Computed values

| crystal | symmetry | case | theory | remark | result |
|---|---|---|---|---|---|
| gas-phase negative ion formation via e⁻ + WH2Cl4 → WH2Cl3⁻ + Cl | - | - | B2GP-PLYP-D3(BJ)//ωB97X-D3(BJ) | not checked against measurements | thermochemical threshold Eth(0 K) 0.62 eV |
| aluminium arsenide | - | In substitutional on Al, in the growth that favours it most, with chemical potentials relative to the elements of 0 eV for In and -0.47 eV for Al | r2SCAN with HSE06 band edges | not checked against measurements | E_form at the VBM (q = 0) 0.12 eV; energy of defect formation with the Fermi level at the gap centre 0.12 eV |
| pristine ruthenium (0001) substrate | - | C atom (in C14H16Ru; bonded to 2 C and Ru, and to Ru of the surface) of reacted Ru(EtCp)2 (split into C14H16Ru (on Ru) and 2 × H (on Ru)), coverage 0.99 per nm² | r2SCAN+rVV10 | other products may be lower | smallest bonded C–C distance 1.44 Å; longest C-C bond distance 1.45 Å; C-Ru bond distance 2.24 Å; C–Ru bond length to the surface 2.05 Å; vertical distance above the highest heavy atom of the adsorbate-free surface 2.0 Å |
| NbCl4 adsorbed on the (10-12) facet of NbSi2 with Si as the terminating layer | - | - | detailed balance with unit sticking on optB88-vdW//rev-vdW-DF2 | the same calculation in rev-vdW-DF2 missed its lab check on binding energies | log10(kd/s⁻¹) for desorption at 200 °C -9.6; log10(kd/s⁻¹) for desorption at 300 °C -4.7; log10(kd/s⁻¹) for desorption at 400 °C -1.3 |
| amorphous Si3N4 with 4.3 NH2 and 4.3 NH per nm² | - | etch step (*N)2SiF2 + H2O(g) → (*N)SiF2(OH) + *NH (H2O breaking the Si-N back bond; once the site has reacted with 1 HF), at the Si that starts bonded to F at 1.59, F at 1.60, N at 1.72 and N at 1.73 Å, whose 1.72 Å bond breaks, 1.16 nm² cell | r2SCAN+rVV10 | this method missed its lab check on barriers; its edge-sharing tetrahedra may be unusually reactive; one patch of a glass that a learned potential made; one site of one small amorphous model; the surface is metastable, as it has a lower form | reaction barrier measured from the adsorbed initial state 1.68 eV; ETS (relative to separated reactants) 1.00 eV; ΔE‡_rev 1.48 eV |
| Mo substituting for Al at the Σ5 (310)[001] symmetric tilt grain boundary in RuAl with the CsCl structure | - | most stable site, one solute atom per 0.84 nm² | DFT-r2SCAN | - | nearest Ru neighbour distance from the Mo solute 2.54 Å; nearest Al neighbour distance from the Mo solute 2.84 Å; net atomic charge of the Mo solute (Bader) 0.88 e; Voronoi atomic volume of segregated Mo 13.6 Å3 |
| wurtzite Al0.75Sc0.25N with 16.7% Ga on the cation sublattice | - | (0001) film at -2% biaxial strain, one quasi-random Al28Sc12Ga8N48 cell, uniform polarization reversal through the layered hexagonal structure | r2SCAN+rVV10 | - | spontaneous polarisation along c, taken as half the switched charge 130.2 μC/cm2; mean anion displacement between the two polarization states, relative to the cations 1.237 Å; effective charge per anion over the polarisation reversal path -2.93 e |
| diamond cubic Si | Fd-3m | Zn on Si's site next to a vacancy of Si, charge -1, spin 1/2, about Cs symmetry, nucleus: Si with 3 Si at 2.36 to 2.40 Å and 1 Zn at 2.72 Å, 4.13 Å from the atom with the most spin, mean of 2 alike | DFT-HSE06 | rough, as it's sensitive to the k-mesh; the isotropic part lacks core polarization | A_iso(²⁹Si) -56.6 MHz; ²⁹Si dipolar hyperfine coupling T (A∥ = a_iso + 2T) -4.97 MHz |
| Ge(100)-(2×1), with one H on each dimer atom | - | etch step (*Ge)2(*GeH)GeH + CF2(g) → (*Ge)(*GeH)GeH-CF2-*Ge (CF2 inserting into the Ge-Ge back bond), 1.28 nm² cell | r2SCAN+rVV10 | - | barrier ZPE correction (referenced to the adsorbed initial state) 0.02 eV; ZPE correction to ETS (referenced to the separated reactants) 0.05 eV; ZPE(adsorbed reactant state) − ZPE(separated reactants) 0.04 eV; ZPE correction to the reaction energy (separated reactants → product) 0.10 eV |
| aqueous conversion of [TiO(C2H3O2)2(H2O)2] (distorted pentagonal bipyramidal, singlet, ligand bound by 4 carboxyl O) to [Ti(C2H3O2)(C2H4O2)(OH)3] (octahedral, singlet, ligand bound by 3 carboxyl O, protonated at carboxyl O) | - | balanced by liquid water; ligand, in any protonation state: acetate | r2SCAN-D4/SMD//B3LYP-D4 with no outer waters | not checked against measurements | ΔG°(25 °C) 2.0 kJ/mol |
| amorphous SiO2 with 4.1 OH per nm² | - | C atom (in a molecule with no bond to the surface; bonded to 3 H and Hf; C-Hf 2.24 Å) of intact adsorbed HfCp2Me2, coverage 0.69 per nm² | HSE06 ΔSCF on r2SCAN+rVV10 geometries | its lab check passed, but had no case like this; one small patch, and a learned potential made the glass; the surface is metastable, as it has a lower form | C 1s core-electron binding energy (CEBE) from the adsorbate-free substrate's vacuum level on a scale anchored to one measured line 287.97 eV |
| gas-phase reaction SnCl3(NSi2H6) → SnCl3 + NSi2H6 | - | NSi2H6: disilylamido | ωB97M-V//PBE0-D3(BJ) | not checked against measurements | ΔH_diss(298 K) of the bond 325.3 kJ/mol; ΔG (298 K, 1 bar) 267 kJ/mol; ΔG (500 K, 1 bar) 227 kJ/mol; ΔG (700 K, 1 bar) 188 kJ/mol |
| monoclinic HfO2, space group P21/c, doped with gadolinium (12.5% of cation sites) and containing 3.12% compensating oxygen vacancies | - | clamped to the polar phase's (001) plane at 0% biaxial strain, in its own lowest orientation, one quasi-random Hf28Gd4O62 cell | r2SCAN+rVV10 | - | average effective coordination number of Gd 6.7; average bond length of Gd 2.306 Å; average effective coordination number of Hf 6.5; average bond length of Hf 2.119 Å; average effective coordination number of O 3.3; average bond length of O 2.132 Å |
| monoclinic hafnium(IV) oxide | P21/c, monoclinic | Ir substitutional on Hf, net spin 0 μB at charge +1 and 1 μB at charge 0 | HISS | the spin is unsure; a lower electronic state was found; such values missed their lab check | vertical optical emission energy, conduction band to defect, charge +1 before capture 3.00 eV; vertical electron photoionization energy of the defect in charge state 0 6.16 eV |
| CaZn5 | P6/mmm, hexagonal | - | PBEsol + Boltzmann transport | the same calculation in r2SCAN missed its lab check | electron-phonon resistivity at 295 K along [100] 13.8 μΩ-cm; ρc(295 K), phonon-limited 9.28 μΩ-cm; orientationally averaged phonon-limited resistivity at 295 K 11.9 μΩ-cm |
| low-density a-InGaZnO4 model with ρ = 5.24 g·cm⁻³ | - | O atom (bonded to 1 In, 1 Ga and 1 Zn; 3.54 Å from the defect) at an O vacancy holding one H (charge -1; as H on metal; the missing O was bonded to 2 In and 2 Zn; nearest metals Zn at 2.1 Å, In at 2.2 Å, In at 2.3 Å, Zn at 2.3 Å and Ga at 3.4 Å) | DFT-r2SCAN | not checked against measurements; a learned potential made the glass; it may ionize in a larger cell; metals trap two of the electrons, and in HSE06 such forms are almost never as stable as charge +1; without the cell's charged background, about 0.2 eV higher per unit of positive charge; with the core hole its sign may differ | initial-state O 1s core-level shift (CLS) from the mean O binding energy in the defect-free film 0.10 eV; initial-state O 1s core-level binding energy shift relative to the same atom in the defect-free structure 0.07 eV |